| compound | space group | system | functional | remark | total magnetic moment per atom [μ_B/atom] |
|---|---|---|---|---|---|
| Co3AuSn2 | - | (10-10)-oriented film, film thickness ~11 Å, plane indexed on the ordered lattice | HSE | - | 0.86 |
| PuIr2Si2 | #129 | - | r²SCAN | not the ground state | 1.03 |